Task: estimate the r²SCAN+rVV10 result for HfO$_{2}$:Y (Pca2₁, 12.5% cation-site substitution, 3.12% of O sites vacant for charge balance) (-2% biaxially strained (001) film, disorder represented by a single Hf$_{28}$Y$_{4}$O$_{62}$ SQS, concerted polarization flip along the tetragonal pathway).
Answer: transition-state cell volume normalised by the number of cation sites 32.82 Å^3 and calculated E$_{g}$ (at the transition state) 4.54 eV

Task: estimate the r²SCAN+rVV10 result for layered hexagonal (held flat) AlN with Be on 12.5% of the cation sites and Ge on 12.5% of the cation sites (stress-free, one quasi-random Al36Be6Ge6N48 cell).
Answer: volume per cation 19.24 Å^3 and axial ratio 1.311